Formula; Symmetry; Method; Result
Pb₂Se₄U; Pbam, no. 55; r2SCAN+rVV10; "⟨q_Bader⟩(Pb) 0.97 e; ⟨q_Bader⟩(U) 1.98 e; ⟨q_Bader⟩(Se) -0.98 e"
MnSi₂VY; I-4m2, no. 119; r²SCAN; "N_4d(E_F) of Y in states/(eV·Y atom) 0.32; N_3d(E_F) of V in states/(eV·V atom) 1.30; N_3d(E_F) of Mn in states/(eV·Mn atom) 0.40; N_3p(E_F) of Si in states/(eV·Si atom) 0.14"
InPaPd₆; P4/mmm, no. 123; r²SCAN; ρλ along the worst axis 98.3 ×10⁻¹⁶ Ω m²
BaBiTaO6; P-31c; r²SCAN; "occupation n_5d per Ta atom 2.3; band center ε_5d − E_VBM of occupied Ta states -2.96 eV; occupation n_2p per O atom 5.0; band center ε_2p − E_VBM of occupied O states -1.59 eV"